Crystal	Space group	System	Theory	Room-temperature resistivity [uOhm cm]
rhombohedral ordered ScZn₀.₇₅Mg₀.₂₅	R-3m	lattice fixed to that of Sc₄Zn₃Al	PBEsol	40.8